Ba2CuSeO6 in Fm-3m was studied in GAM, where its density of electronic states g(E) within roughly 0.2 eV on either side of the Fermi level equals 0.907 states/eV per atom, its spin polarization near the Fermi level equals -82.56 % and its largest local spin magnetic moment μ_spin equals 0.354 μ_B. Ni4Au in R-3m (at 8 GPa) was studied in MS1 (remark: doubtful: the cells may be in different spin or electronic states, so their differences needn't come from the stated change), where its density of electronic states g(E) within roughly 0.2 eV on either side of the Fermi level equals 0.902 states/eV per atom, its spin polarization near the Fermi level equals -66.94 % and its largest local spin magnetic moment μ_spin equals 0.834 μ_B. Within optB88-vdW, TaTiMo4 in P-3m1 is found to have a density of electronic states g(E) within roughly 0.2 eV on either side of the Fermi level of 0.747 states/eV per atom. Within rVV10, ZrV2S4Se2 in P-3m1 (biaxial ε_∥ = -2.25%, (0001) plane) is found to have a density of electronic states g(E) within roughly 0.2 eV on either side of the Fermi level of 0.396 states/eV per atom, a spin polarization near the Fermi level of 52.95 %, a largest local spin magnetic moment μ_spin of 1.026 μ_B, a strain energy E_s of 9.130 meV/atom and an average of the two in-plane principal stresses (tension taken as positive) of -3.225 GPa. LaPdMnGe2 in I-4m2 was studied in r²SCAN+rVV10, where its density of electronic states g(E) within roughly 0.2 eV on either side of the Fermi level equals 0.311 states/eV per atom, its spin polarization near the Fermi level equals 12.64 % and its largest local spin magnetic moment μ_spin equals 3.958 μ_B. L21 TiNi2Ga was studied in LDA+SOC, where its density of electronic states g(E) within roughly 0.2 eV on either side of the Fermi level equals 0.834 states/eV per atom and its mean Fermi velocity ⟨v_F⟩ equals 2.823 10⁵ m/s. CuIn3Sb2S2 in P-4m2 was studied in WC, where its density of electronic states g(E) within roughly 0.2 eV on either side of the Fermi level equals 0.162 states/eV per atom. Within GGA-PBEsol, ordered LaRuGe0.5Si0.5 in P4mm (pressurized to 4 GPa) is found to have a density of electronic states g(E) within roughly 0.2 eV on either side of the Fermi level of 0.754 states/eV per atom.